With DFT (r2SCAN), we obtain for Ca₂Cu₄Zn₃Al (space group P4̄m2) a field gradient Vzz (Ca) of 0.94 ×10²¹ V/m², a field gradient's asymmetry (Ca) of 0.09, a quadrupole coupling size (Ca) of 0.923 MHz, a highest NQR line (Ca) of 0.198 MHz, a field gradient Vzz (Al) of -1.33 ×10²¹ V/m² and a field gradient's asymmetry (Al) of 0.00.

Calculations on Tb(NO₃)₃ (space group P2₁/c) with r²SCAN+rVV10 yield an elastic constant (C46) of -0.6 GPa.

Calculations on TaPd₆Ag₃ (space group P2₁/m) with DFT (r2SCAN) yield a states at the Fermi level of 0.39 per eV per atom.

With DFT (r2SCAN), we obtain for Ta₂CoP (space group Amm2) an electrons per atom (filled shells, Ta 5d) of 4.1, a band centre from the Fermi level (filled shells, Ta 5d) of -2.88 eV, an electrons per atom (filled shells, Co 3d) of 7.9, a band centre from the Fermi level (filled shells, Co 3d) of -2.13 eV, an electrons per atom (filled shells, P 3p) of 3.6 and a band centre from the Fermi level (filled shells, P 3p) of -5.57 eV.

Calculations on Ba₈RhPtAg₂ (space group P2/m) with DFT (r2SCAN) yield a plasma frequency of 1.74 eV, a rms Fermi velocity of 3.39 ×10⁵ m/s, a resistivity times mean free path of 57.9 ×10⁻¹⁶ Ω m², a lowest plasma frequency of 1.62 eV, a highest plasma frequency of 1.86 eV and a resistivity times mean free path along best axis of 49.1 ×10⁻¹⁶ Ω m².

With r²SCAN+rVV10, we obtain for rock-salt dysprosium antimonide a permittivity at 633 nm (ε1) of 8.0 and a permittivity at 633 nm (ε2) of 12.

Calculations on LiAcSiO₄ (space group Pnma) with DFT (r2SCAN) yield a calculated band gap of 5.59 eV.

Calculations on Nb₁₄RhPt (space group Cmmm) with DFT (r2SCAN) yield an electrons per atom (filled shells, Nb 4d) of 4.2, a band centre from the Fermi level (filled shells, Nb 4d) of -1.86 eV, an electrons per atom (filled shells, Rh 4d) of 8.2, a band centre from the Fermi level (filled shells, Rh 4d) of -3.21 eV, an electrons per atom (filled shells, Pt 5d) of 8.7 and a band centre from the Fermi level (filled shells, Pt 5d) of -4.41 eV.